Simulation summary

| crystal | space group | case | functional | result |
|---|---|---|---|---|
| MgAl₃ | Cmmm | biaxial ε∥ = -1.5%, (001) plane | PBE | density of states within about 0.2 eV of the Fermi level 0.385 states/eV per atom; mean in-plane stress, positive in tension -1.994 GPa |
| AlB₃N₃P | Pmm2 | - | PBE+D3(BJ) | density of states within about 0.2 eV of the Fermi level 0.217 states/eV per atom |
| HfZr₃CN₃ | Amm2 | -2.4% [001] uniaxial strain | AM05 | density of states within about 0.2 eV of the Fermi level 0.255 states/eV per atom |
| NiCuAl₂ | P4/mmm | - | LDA | density of states within about 0.2 eV of the Fermi level 0.225 states/eV per atom; mean Fermi velocity 9.479 10⁵ m/s |